* YCmSe3 (space group Cmcm): r2SCAN+rVV10 electron density of states mass 0.66 m_e, effective density of conduction states at 300 K 1.3e+19 per cm³, distance to the next conduction band of its spin 0.29 eV, hole mass 0.60 m_e, hole density of states mass 0.74 m_e, effective density of valence states at 300 K 1.6e+19 per cm³
* Rb4BaSi3O9 (space group Ama2): DFT-r2SCAN electron density of states mass 0.45 m_e, effective density of conduction states at 300 K 7.5e+18 per cm³, distance to the next conduction band 1.13 eV, hole mass 39 m_e, hole density of states mass 18 m_e, effective density of valence states at 300 K 2e+21 per cm³
* K2Sc2ZrTe6 (space group C2/m): r2SCAN+rVV10 electron density of states mass 2.2 m_e, effective density of conduction states at 300 K 7.9e+19 per cm³, distance to the next conduction band 0.07 eV, hole mass 0.35 m_e, hole density of states mass 0.96 m_e, effective density of valence states at 300 K 2.4e+19 per cm³
* Sr2Ge2Se5 (space group P21/c): r2SCAN+rVV10 electron density of states mass 0.57 m_e, effective density of conduction states at 300 K 1.1e+19 per cm³, distance to the next conduction band 0.25 eV, hole mass 1.4 m_e, hole density of states mass 1.9 m_e, effective density of valence states at 300 K 6.8e+19 per cm³
* KBi(CO3)2 (space group C2/c): DFT-r2SCAN electron density of states mass 4.3 m_e, effective density of conduction states at 300 K 2.2e+20 per cm³, distance to the next conduction band 0.05 eV, hole mass 6.4 m_e, hole density of states mass 9.2 m_e, effective density of valence states at 300 K 7.1e+20 per cm³
* Cs2HgMnBr6 (space group Fm-3m): r2SCAN+U+rVV10 electron density of states mass 0.20 m_e, effective density of conduction states at 300 K 2.3e+18 per cm³, distance to the next conduction band of its spin 1.73 eV, hole mass 0.50 m_e, hole density of states mass 1.2 m_e, effective density of valence states at 300 K 3.2e+19 per cm³
* Rb4K2BiAs (space group P-6m2): r2SCAN+rVV10 electron density of states mass 0.13 m_e, effective density of conduction states at 300 K 1.2e+18 per cm³, distance to the next conduction band 2.17 eV, hole mass 3.1 m_e, hole density of states mass 7.6 m_e, effective density of valence states at 300 K 5.3e+20 per cm³
* BaP2O6 (space group P212121): DFT-r2SCAN electron density of states mass 0.49 m_e, effective density of conduction states at 300 K 8.7e+18 per cm³, distance to the next conduction band 0.62 eV, hole mass 6.5 m_e, hole density of states mass 7.3 m_e, effective density of valence states at 300 K 5e+20 per cm³
* C8H12Ag2N4O6S (space group C2/c): r2SCAN+rVV10 electron density of states mass 4.6 m_e, effective density of conduction states at 300 K 2.5e+20 per cm³, distance to the next conduction band 0.23 eV, hole mass 3.3 m_e, hole density of states mass 3.0 m_e, effective density of valence states at 300 K 1.3e+20 per cm³
* C12H6F2N2O2 (space group P-1): r2SCAN+rVV10 electron density of states mass 3.2 m_e, effective density of conduction states at 300 K 1.4e+20 per cm³, distance to the next conduction band 0.13 eV, hole mass 4.1 m_e, hole density of states mass 6.4 m_e, effective density of valence states at 300 K 4.1e+20 per cm³
* Ba3Ga3TaSi2O14 (space group P321): DFT-r2SCAN electron density of states mass 0.72 m_e, effective density of conduction states at 300 K 1.5e+19 per cm³, distance to the next conduction band 0.81 eV, hole mass 5.4 m_e, hole density of states mass 8.1 m_e, effective density of valence states at 300 K 5.8e+20 per cm³
* Cd2Zn2SF6 (space group Fd-3m): DFT-r2SCAN electron density of states mass 0.38 m_e, effective density of conduction states at 300 K 5.8e+18 per cm³, distance to the next conduction band 2.76 eV, hole mass 2.4 m_e, hole density of states mass 10 m_e, effective density of valence states at 300 K 8.4e+20 per cm³
* CsLiSi2O5 (space group P21): DFT-r2SCAN electron density of states mass 0.47 m_e, effective density of conduction states at 300 K 8.1e+18 per cm³, distance to the next conduction band 1.71 eV, hole mass 19 m_e, hole density of states mass 17 m_e, effective density of valence states at 300 K 1.8e+21 per cm³
* Er2Cu(SO4)2(TeO3)2 (space group P-1): DFT-r2SCAN electron density of states mass 19 m_e, effective density of conduction states at 300 K 2.1e+21 per cm³, distance to the next conduction band of its spin 2.13 eV, hole density of states mass 17 m_e, effective density of valence states at 300 K 1.8e+21 per cm³, distance to the next valence band of its spin 0.32 eV
* Cs3BaPb2Cl9 (space group P-3m1): r2SCAN+rVV10 electron density of states mass 0.59 m_e, effective density of conduction states at 300 K 1.1e+19 per cm³, distance to the next conduction band 0.13 eV, hole mass 0.68 m_e, hole density of states mass 0.62 m_e, effective density of valence states at 300 K 1.2e+19 per cm³
* C5H10ClNO (space group P2_12_12_1): r2SCAN+rVV10 electron density of states mass 5.9 m_e, effective density of conduction states at 300 K 3.6e+20 per cm³, distance to the next conduction band 0.00 eV, hole mass 24 m_e, hole density of states mass 16 m_e, effective density of valence states at 300 K 1.6e+21 per cm³
* Cs2AgClF8 (space group Immm): DFT-r2SCAN electron density of states mass 27 m_e, effective density of conduction states at 300 K 3.5e+21 per cm³, distance to the next conduction band 2.07 eV, hole mass 33 m_e, hole density of states mass 21 m_e, effective density of valence states at 300 K 2.4e+21 per cm³
* Ca2LaNbO6 (space group P21/c): DFT-r2SCAN electron density of states mass 1.5 m_e, effective density of conduction states at 300 K 4.5e+19 per cm³, distance to the next conduction band 0.00 eV, hole mass 3.9 m_e, hole density of states mass 5.2 m_e, effective density of valence states at 300 K 3e+20 per cm³
* LiCuBr2 (space group I-42d): DFT-r2SCAN electron density of states mass 0.33 m_e, effective density of conduction states at 300 K 4.8e+18 per cm³, distance to the next conduction band 1.48 eV, hole mass 3.5 m_e, hole density of states mass 3.7 m_e, effective density of valence states at 300 K 1.8e+20 per cm³
* monoclinic SrNb2O6: DFT-r2SCAN electron density of states mass 2.9 m_e, effective density of conduction states at 300 K 1.3e+20 per cm³, distance to the next conduction band 0.05 eV, hole mass 7.9 m_e, hole density of states mass 9.6 m_e, effective density of valence states at 300 K 7.5e+20 per cm³
* BaGeSe2 (space group C2/c): r2SCAN+rVV10 electron density of states mass 1.1 m_e, effective density of conduction states at 300 K 3e+19 per cm³, distance to the next conduction band 0.00 eV, hole mass 1.7 m_e, hole density of states mass 2.4 m_e, effective density of valence states at 300 K 9e+19 per cm³
* C10H7CuN7O (space group P-1): r2SCAN+rVV10 electron density of states mass 23 m_e, effective density of conduction states at 300 K 2.7e+21 per cm³, distance to the next conduction band of its spin 1.86 eV, hole density of states mass 16 m_e, effective density of valence states at 300 K 1.6e+21 per cm³, distance to the next valence band of its spin 0.12 eV
* Sr2CoTiO6 (space group Fm-3m): r2SCAN+U electron density of states mass 2.1 m_e, effective density of conduction states at 300 K 7.7e+19 per cm³, distance to the next conduction band of its spin 0.09 eV, hole mass 1.8 m_e, hole density of states mass 4.1 m_e, effective density of valence states at 300 K 2.1e+20 per cm³
* Sr3LaNb3O12 (space group R3): DFT-r2SCAN electron density of states mass 2.5 m_e, effective density of conduction states at 300 K 1e+20 per cm³, distance to the next conduction band 0.06 eV, hole mass 4.3 m_e, hole density of states mass 7.9 m_e, effective density of valence states at 300 K 5.5e+20 per cm³